Calculated properties

- Au4Mn3 (#139), vanadium-on-manganese substitution (14-fold site), 1 in 15: GGA-PBEsol (remark: not the ground state) a 3.317 Å, cell length c 20.00 Å, avg. dopant–NN distance (14 neighbors) 2.931 Å, ΔV_atom/V_atom 0.400 %
- Zn2Cs2STe2 (#12): HSE06 hybrid DFT a 14.12 Å, length of lattice vector b 4.470 Å, cell length c 9.009 Å, calculated density 4.672 g/cm³, average nearest-neighbor distance 2.739 Å, conventional unit cell angle β 121.3 deg